Calculated properties

Compound & Space group & Case & Functional & Calculated smallest direct gap [eV] \\
\hline
HfS2 & No. 166 & at a pressure of 1 GPa & GW (G0W0 from r2SCAN) & 3.263 \\